Computed values

Formula  Symmetry  System  Functional  Remark  log₁₀ solubility of O (O/host atomic ratio) at 100 °C  log₁₀ solubility of O (O/host atomic ratio) at 400 °C  log₁₀ solubility of O (O/host atomic ratio) at 800 °C
Nb4N3  I4/mmm, tetragonal  interstitial O, O takes a site of N and pushes that atom out, under 1 bar of O2, if no compound forms  RPBE on rescaled r2SCAN geometries  not checked against measurements; the lowest interstitial has a host atom off its site, which may take a high barrier to reach; in the undisturbed crystal it would dissolve less, bind to vacancies more strongly and perhaps move faster; beyond the dilute limit, so only a formal value  22.2  10.4  4.9